DFT results

## MnS2 (space group P-3m1)
DFT-LDA results
μ_orb of the most magnetic element: 0.000 Bohr magnetons

## GaPdRhNi (space group F-43m), +2% biaxial (001) strain at constant perpendicular cell length
GGA-PBEsol results
μ_orb of the most magnetic element: 0.085 Bohr magnetons
elastic strain energy: 12.71 meV per atom
mean biaxial stress (tension positive): 7.753 GPa

## Ni2PtCoRu2 (space group P4mm)
r2SCAN meta-GGA results
remark: doubtful
μ_orb of the most magnetic element: 0.076 Bohr magnetons

## Ir6CrTi (space group P4/mmm)
DFT-LDA results
μ_orb of the most magnetic element: 0.004 Bohr magnetons
ν_H: 0.237
polycrystalline longitudinal elastic wave velocity v_l: 5.887 km s⁻¹
transverse sound velocity v_t of the polycrystalline aggregate: 3.456 km s⁻¹
Debye temperature from elastic constants: 478.9 K

## GaNi2Co (space group P4/mmm)
GGA-PBEsol results
μ_orb of the most magnetic element: 0.085 Bohr magnetons

## zinc-blende MnTe, +1.5% equibiaxial strain in (111)
DFT-LDA results
μ_orb of the most magnetic element: 0.049 Bohr magnetons
elastic strain energy: 2.567 meV per atom
mean biaxial stress (tension positive): 0.862 GPa

## full-Heusler ZrCo2Ga (space group Fm-3m), -1% biaxial strain in the (001) plane
GGA-PBEsol results
μ_orb of the most magnetic element: 0.015 Bohr magnetons
elastic strain energy: 2.286 meV per atom
mean biaxial stress (tension positive): -2.473 GPa

## CoFe2B2 (space group P4/mbm)
r2SCAN meta-GGA results
remark: doubtful
μ_orb of the most magnetic element: 0.042 Bohr magnetons